{"formula": "vanadium monoarsenide(111) slab", "sg": "Cmcm, orthorhombic", "case": "terminated by half a plane of V over As", "xc": "r2SCAN meta-GGA", "scalar surface stress ½ Tr f (positive if tensile) [N/m]": -0.1}
{"formula": "Cu₂GeSe₁.₄₆₇S₁.₅₃₃", "sg": "Imm2, orthorhombic", "case": "random solid solution", "xc": "r2SCAN meta-GGA", "average Cu–Se bond length [Å]": 2.41, "average Cu–S bond length [Å]": 2.28, "average Ge–Se bond length [Å]": 2.41, "average Ge–S bond length [Å]": 2.31}
{"formula": "Rb₂CrF₅(101) slab", "sg": "Pnma, orthorhombic", "case": "terminated by Rb over 2 F, from the bulk band edges", "xc": "HSE06 hybrid DFT", "electron affinity [eV]": 1.04}
{"formula": "sulvanite Cu₃VS₄", "sg": "P4̄3m, cubic", "case": "Mg_Cu defect", "xc": "r²SCAN with HSE06 band edges", "zero-phonon transition energy for hole capture by the q = 0 defect [eV]": 1.05, "structural relaxation energy after a defect of charge 0 captures a hole [eV]": 0.07, "vertical emission energy for radiative hole capture by the 0 state [eV]": 0.98, "spectral width of the emission at T = 300 K (h⁺ capture, initial q = 0) [eV]": 0.14}